Simulation summary

crystal; space group; case; theory; remark; result
alpha-TeO2; P41212; interstitial Ag, in the growth that favours it most, with chemical potentials relative to the elements of 0 eV for Ag; r2SCAN with HSE06 band edges; "a lower state may be missing; not checked against measurements"; "defect formation energy at the valence band maximum (q = +2) -0.87 eV; defect formation energy at the valence band maximum (q = +1) -0.07 eV; defect formation energy at the valence band maximum (q = 0) 3.13 eV; defect formation energy at the valence band maximum (q = -1) 5.34 eV; formation energy with the Fermi level at midgap 2.01 eV"
3R-MoS2; R3m, No. 160; Ag_i, growth conditions chosen to minimise the dopant's formation energy, Ag chemical potential 0 eV referenced to the element; r2SCAN+rVV10 with HSE06 band edges + a hydrogenic model with r2SCAN's band mass; "a lower state may be missing; not checked against measurements"; defect formation energy at the valence band maximum (q = 0) 2.41 eV
triclinic ordered GeSe0.25S0.75; P-1, No. 2; F_S, ordered alloy phase, Wyckoff 2i, CN = 3 (Ge), d_avg = 2.44 Å, growth giving the lowest defect E_f, element-referenced chemical potentials F: -3.34 eV, S: -0.6 eV; r2SCAN+rVV10 with HSE06 band edges; not checked against measurements; "defect formation energy at the valence band maximum (q = +1) 0.63 eV; defect formation energy at the valence band maximum (q = 0) 1.67 eV; defect formation energy at the valence band maximum (q = -1) 2.44 eV; formation energy with the Fermi level at midgap 1.44 eV"
anosovite-type Ta3N5; -; Er_Ta, Wyckoff position 4c, coordinated by 6 N at 2.08 Å on average, μ_Er = -3.47 eV and μ_Ta = -1.68 eV referenced to the elemental phases; r2SCAN with HSE06 band edges; "the guest's 4f shell is frozen; not checked against measurements"; "defect formation energy at the valence band maximum (q = +4) 1.39 eV; defect formation energy at the valence band maximum (q = +3) 1.34 eV; defect formation energy at the valence band maximum (q = +2) 1.78 eV; defect formation energy at the valence band maximum (q = +1) 2.62 eV"
monoclinic Al7BN8; Cm, No. 8; Pt_i, ordered alloy, under the most favorable growth conditions for the defect, Δμ_Pt = -0.25 eV relative to the elemental phase; r2SCAN with HSE06 band edges; "a lower state may be missing; the host itself is unstable; the chemical potentials are unsure; an unsure finite-size correction; not checked against measurements"; "defect formation energy at the valence band maximum (q = +4) 0.17 eV; defect formation energy at the valence band maximum (q = +3) 1.49 eV"
1T-HfS2; P-3m1, No. 164; Mo_Hf, best-case growth conditions for incorporation, μ_Mo = -2.67 eV and μ_Hf = -5.1 eV with the elemental standard states as zero; r2SCAN+rVV10 with HSE06 band edges; not checked against measurements; "defect formation energy at the valence band maximum (q = +2) 0.88 eV; defect formation energy at the valence band maximum (q = +1) 1.16 eV; defect formation energy at the valence band maximum (q = 0) 1.59 eV"
Zn2SnO4; P4122; Mo on Zn's site, on the 4a site with 6 O neighbours at a mean 2.13 Å, in the growth that favours it most, with chemical potentials relative to the elements of -0.86 eV for Mo and -0.48 eV for Zn; r2SCAN with HSE06 band edges; "a lower state may be missing; not checked against measurements"; "defect formation energy at the valence band maximum (q = +2) -4.16 eV; defect formation energy at the valence band maximum (q = +1) -1.84 eV; formation energy with the Fermi level at midgap -0.88 eV"
monoclinic ZrO2; P21/c, No. 14; Ag_i, Δμ_i = 0 for all elements, relative to the elemental phases; HSE06; "a lower state may be missing; not checked against measurements"; defect formation energy at the valence band maximum (q = +2) -0.24 eV
cubic ordered Ga0.25Al0.75P; P-43m, No. 215; C_P, alloy with ordered site occupancies, growth conditions best suited to forming the defect, μ_C − μ_C(elemental) = 0 eV, μ_P − μ_P(elemental) = -1.05 eV; r2SCAN with HSE06 band edges; not checked against measurements; "defect formation energy at the valence band maximum (q = -1) 2.36 eV; formation energy with the Fermi level at midgap 1.21 eV"
cubic ordered Ga0.875Al0.125As; F-43m, No. 216; Cu_Ga, ordered alloy, 4a site coordinated by 4 As at an average distance of 2.46 Å, under the growth conditions most favorable for this defect, Δμ_Cu = 0 eV and Δμ_Ga = -0.9 eV relative to the elemental phases; r2SCAN with HSE06 band edges; not checked against measurements; "defect formation energy at the valence band maximum (q = 0) 1.51 eV; defect formation energy at the valence band maximum (q = -1) 1.65 eV; defect formation energy at the valence band maximum (q = -2) 2.26 eV; formation energy with the Fermi level at midgap 0.78 eV"
InAl3As4; P-43m; interstitial Mg, an ordered alloy, in the growth that favours it most, with chemical potentials relative to the elements of -0.8 eV for Mg; r2SCAN with HSE06 band edges; "a lower state may be missing; not checked against measurements"; "defect formation energy at the valence band maximum (q = +2) -0.19 eV; defect formation energy at the valence band maximum (q = +1) 1.75 eV; formation energy with the Fermi level at midgap 1.96 eV"
tetragonal ordered In0.5Al0.5P; P-4m2, No. 115; Na_In, Δμ_i = 0 for all elements, relative to the elemental phases; HSE06; "not converged with the cell's size; not checked against measurements"; defect formation energy at the valence band maximum (q = +1) 2.50 eV
triclinic ordered GeSe0.75S0.25; P-1, No. 2; Co_Ge, ordered alloy, site 2i, 1 × S + 2 × Se at ⟨d⟩ = 2.53 Å, defect-favouring growth conditions, Δμ(Co) = -0.9 eV and Δμ(Ge) = 0 eV vs. the elements; r2SCAN+rVV10 with HSE06 band edges; "the defect may not keep this charge in a larger cell; not checked against measurements"; defect formation energy at the valence band maximum (q = +1) 1.64 eV
CdTe; -; Mo_i, growth conditions chosen to minimise the dopant's formation energy, Mo chemical potential 0 eV referenced to the element; r2SCAN+rVV10 with HSE06 band edges; "a lower state may be missing; an unsure finite-size correction; not checked against measurements"; defect formation energy at the valence band maximum (q = +3) 1.74 eV
Mg3CdTe4; P-43m; As on Mg's site, an ordered alloy, in the growth that favours it most, with chemical potentials relative to the elements of 0 eV for As and -1.96 eV for Mg; r2SCAN+rVV10 with HSE06 band edges; not checked against measurements; "defect formation energy at the valence band maximum (q = +1) 0.10 eV; defect formation energy at the valence band maximum (q = 0) 1.76 eV; defect formation energy at the valence band maximum (q = -1) 3.87 eV; defect formation energy at the valence band maximum (q = -2) 6.56 eV; formation energy with the Fermi level at midgap 1.47 eV"
tetragonal HfSiO4; I41/amd, No. 141; Zr_Si, best-case growth conditions for incorporation, μ_Zr = -1.96 eV and μ_Si = -0.01 eV with the elemental standard states as zero; r2SCAN with HSE06 band edges; "not converged with the cell's size; not checked against measurements"; "defect formation energy at the valence band maximum (q = 0) 3.12 eV; defect formation energy at the valence band maximum (q = -1) 9.72 eV; defect formation energy at the valence band maximum (q = -2) 16.12 eV; defect formation energy at the valence band maximum (q = -3) 23.07 eV; formation energy with the Fermi level at midgap 3.12 eV"
zinc-blende ZnS; -; Si_i, growth conditions chosen to minimise the dopant's formation energy, Si chemical potential 0 eV referenced to the element; r2SCAN with HSE06 band edges; "a lower state may be missing; an unsure finite-size correction; not checked against measurements"; defect formation energy at the valence band maximum (q = +3) 0.76 eV
ferroelectric NbLiO3; -; Pb_Nb, best-case growth conditions for incorporation, μ_Pb = -1.56 eV and μ_Nb = -7.72 eV with the elemental standard states as zero; r2SCAN with HSE06 band edges; not checked against measurements; "defect formation energy at the valence band maximum (q = +1) 1.74 eV; defect formation energy at the valence band maximum (q = -1) 4.26 eV; defect formation energy at the valence band maximum (q = -2) 8.04 eV; defect formation energy at the valence band maximum (q = -3) 11.40 eV; formation energy with the Fermi level at midgap 1.75 eV"
cubic ordered Mg0.25Zn0.75Se; P-43m, No. 215; In_Mg, alloy with ordered site occupancies, growth conditions best suited to forming the defect, μ_In − μ_In(elemental) = 0 eV, μ_Mg − μ_Mg(elemental) = -1.58 eV; r2SCAN with HSE06 band edges; not checked against measurements; "defect formation energy at the valence band maximum (q = +1) -1.49 eV; defect formation energy at the valence band maximum (q = -1) 4.18 eV; formation energy with the Fermi level at midgap -0.17 eV"
InAl3P4; P-43m; Cu on Al's site, an ordered alloy, in the growth that favours it most, with chemical potentials relative to the elements of -0.08 eV for Cu and -1.28 eV for Al; r2SCAN with HSE06 band edges; not checked against measurements; "defect formation energy at the valence band maximum (q = 0) 1.85 eV; defect formation energy at the valence band maximum (q = -2) 4.01 eV"
tetragonal ordered Ga0.5Al0.5Sb; P-4m2, No. 115; Be_Al, alloy with ordered site occupancies, growth conditions best suited to forming the defect, μ_Be − μ_Be(elemental) = 0 eV, μ_Al − μ_Al(elemental) = -0.48 eV; r2SCAN+rVV10 with HSE06 band edges + a hydrogenic model with r2SCAN's band mass; not checked against measurements; defect formation energy at the valence band maximum (q = 0) 0.64 eV
cubic CaF2; -; Cr_i, Δμ_i = 0 for all elements, relative to the elemental phases; HSE06; "a lower state may be missing; a hybrid suits this metal reservoir poorly; not checked against measurements"; "defect formation energy at the valence band maximum (q = -3) 32.62 eV; defect formation energy at the valence band maximum (q = -4) 42.04 eV"
wurtzite BeO; -; Ir_Be, best-case growth conditions for incorporation, μ_Ir = 0 eV and μ_Be = -4.52 eV with the elemental standard states as zero; r2SCAN with HSE06 band edges; "an unsure finite-size correction; not converged with the cell's size; not checked against measurements"; defect formation energy at the valence band maximum (q = -5) 43.51 eV
rock-salt PbSe; Fm-3m; interstitial F, in the growth that favours it most, with chemical potentials relative to the elements of -3.23 eV for F; r2SCAN+rVV10 with HSE06 band edges + a hydrogenic model with r2SCAN's band mass; "a lower state may be missing; not checked against measurements"; defect formation energy at the valence band maximum (q = 0) 0.92 eV
MgZn7Se8; F-43m; Rh on Zn's site, an ordered alloy, on the 4b site with 4 Se neighbours at a mean 2.47 Å, in the growth that favours it most, with chemical potentials relative to the elements of -0.02 eV for Rh and -0.85 eV for Zn; r2SCAN with HSE06 band edges; "the defect may not keep this charge in a larger cell; not checked against measurements"; defect formation energy at the valence band maximum (q = +3) 1.13 eV
ordered Hf0.5Zr0.5O2; P-1, No. 2; La_Zr, alloy with ordered site occupancies, growth conditions best suited to forming the defect, μ_La − μ_La(elemental) = -8.08 eV, μ_Zr − μ_Zr(elemental) = -9.04 eV; r2SCAN with HSE06 band edges; not checked against measurements; defect formation energy at the valence band maximum (q = +1) 2.23 eV
ferroelectric LiTaO3; R3c; interstitial Pd, with the pure elements as reservoirs; HSE06; "a lower state may be missing; the guest may have taken a host atom's site; a hybrid suits this metal reservoir poorly; not checked against measurements"; defect formation energy at the valence band maximum (q = 0) 3.93 eV
monoclinic WO3; P21/c, No. 14; Re_W, Δμ_i = 0 for all elements, relative to the elemental phases; HSE06; "not converged with the cell's size; a lower state may be missing; a hybrid suits this metal reservoir poorly; not checked against measurements"; defect formation energy at the valence band maximum (q = 0) 2.86 eV
B-Nb2O5; C2/c; interstitial Ni, with the pure elements as reservoirs; HSE06; "a lower state may be missing; a hybrid suits this metal reservoir poorly; not checked against measurements"; defect formation energy at the valence band maximum (q = 0) 1.35 eV
tetragonal ordered Mg0.5Zn0.5Se; P-4m2, No. 115; S_Se, alloy with ordered site occupancies, growth conditions best suited to forming the defect, μ_S − μ_S(elemental) = -0.52 eV, μ_Se − μ_Se(elemental) = -0.07 eV; r2SCAN+rVV10 with HSE06 band edges; not checked against measurements; "defect formation energy at the valence band maximum (q = +2) 0.94 eV; defect formation energy at the valence band maximum (q = 0) 0.17 eV; formation energy with the Fermi level at midgap 0.17 eV"
rhombohedral TiBaO3; -; Pt_Ba, best-case growth conditions for incorporation, μ_Pt = 0 eV and μ_Ba = -5.79 eV with the elemental standard states as zero; r2SCAN with HSE06 band edges; "an unsure finite-size correction; not checked against measurements"; defect formation energy at the valence band maximum (q = +6) -3.76 eV
PbZrO3; Pbam; Mn on Zr's site, with the pure elements as reservoirs; HSE06; "not converged with the cell's size; a hybrid suits this metal reservoir poorly; not checked against measurements"; defect formation energy at the valence band maximum (q = +3) 4.89 eV